{"formula": "TaSnSe4", "sg": "P-6m2", "xc": "r²SCAN+rVV10", "volume per atom [Å3/atom]": 23.9}
{"formula": "MgPbSSe", "sg": "P3m1", "xc": "MACE-MPA-0 (machine-learned potential)", "ΔEf [eV per atom]": -0.83}
{"formula": "RuCoAl2", "sg": "Fm-3m", "xc": "MACE-MPA-0 (machine-learned potential)", "ΔEf [eV per atom]": -0.65}
{"formula": "HfZrTi2NbN5", "sg": "Imm2", "case": "+1% uniaxial strain parallel to [010]", "xc": "r2SCAN meta-GGA", "average DOS within approximately ±0.2 eV of the Fermi level [states/eV per atom]": 0.402, "strain energy Es [meV atom⁻¹]": 1.700, "uniaxial stress (tension positive) [GPa]": 5.388}
{"formula": "FeNiTi2O6", "sg": "R3", "case": "+1% biaxial strain in the (0001) plane", "xc": "DFT (PBE)", "maximum local spin moment [μB]": 3.664, "strain energy Es [meV atom⁻¹]": 1.960, "average in-plane stress (σxx + σyy)/2 (tensile > 0) [GPa]": 3.405}
{"formula": "Ga2BAs3", "sg": "P3m1", "xc": "DFT (PBE)", "a-axis length [angstrom]": 3.849, "unit-cell parameter c [angstrom]": 9.529, "volumetric mass density [g/cc]": 5.094, "mean nearest-neighbor separation [angstrom]": 2.283}
{"formula": "W4Mo3N7", "sg": "P-6m2", "xc": "DFT (PBE)", "average DOS within approximately ±0.4 eV of the Fermi level [states/eV per atom]": 0.552}
{"formula": "K2Se3 (dipotassium triselenide)", "sg": "Cmc21", "xc": "GW (G₀W₀@PBE)", "calculated Eg [eV]": 1.45}
{"formula": "TiSiC2", "sg": "P3m1", "case": "(0001) plane strained biaxially by +1.5%", "xc": "optB88-vdW", "harmonic average of the effective mass of holes over crystal directions [m_e]": 1.473}
{"formula": "VNbTi2Si4", "sg": "Pmmm", "case": "P = 2.5 GPa", "xc": "PET-OMAD-S (machine-learned potential)", "volume per atom [Å3/atom]": 14.0}
{"formula": "Cd4HfSnO8", "sg": "P2/m", "case": "(010) plane strained biaxially by +0.5%", "xc": "DFT (PBE)", "a-axis length [angstrom]": 5.639, "cell length b [angstrom]": 3.229, "unit-cell parameter c [angstrom]": 10.35, "volumetric mass density [g/cc]": 7.713, "mean nearest-neighbor separation [angstrom]": 2.157, "shortest Cd–X distance (X in the first shell) [angstrom]": 2.266}
{"formula": "Ti2WMoSi4", "sg": "Pmm2", "xc": "r2SCAN meta-GGA", "remark": "doubtful: it includes the strain energy of another functional's geometry", "ΔEf [eV per atom]": -0.31}